First-principles data

GLLB-SC predicts that InI in Cmcm (at 2 GPa) has a theoretical bandgap of 1.09 eV. PET-OMAD-S (machine-learned potential) gives hexagonal AuInO₂ in #194 an elastic constant C44 of 22.24 GPa, a ν (Hill average) of 0.366, a speed of sound (longitudinal, polycrystalline) of 4.345 km/s, an aggregate shear-wave velocity VS of 1.997 km/s and an elastic-constant Debye temperature TD of 273.9 K. PET-MAD-S 1.6 (machine-learned potential) predicts that hexagonal ordered WGe₀.₅Si₀.₅ in #187 has a K0 of 218 GPa. DFT (PBEsol) gives tetragonal GaBAs₂ in #115 an elastic constant C33 of 180.2 GPa, an elastic constant C44 of 80.75 GPa, a ν (Hill average) of 0.216, an empirically estimated Vickers hardness of 10.16 GPa, a speed of sound (longitudinal, polycrystalline) of 5.886 km/s and an aggregate shear-wave velocity VS of 3.541 km/s.